- ordered Mg0.5Cd0.5SnP2 (I-4, No. 82): r2SCAN+rVV10 mean atomic volume 25.0 Å3/atom